Calculated properties

r2SCAN gives the bcc-Mo Σ19 (116)[1-10] symmetric tilt grain boundary containing Cu (solute in place of Mo, solute density per area 3.27 nm⁻²) a minimum Cu–Mo separation of 2.54 Å, a Cu solute Bader net charge of -0.64 e and a normal expansion relative to the clean grain boundary of -0.31 Å.